Simulation summary

tetragonal Cu3MgGe2O8 (P43212, #96) | r2SCAN+U | maximum on-site magnetic moment 0.72 μB | μ_0M_s 0.04 T | FM stabilisation energy against the most favourable competing order -4 meV per magnetic atom
triclinic LaGeO2(PO4) (P-1, #2) | r2SCAN+rVV10 | heat of formation -2.78 eV per atom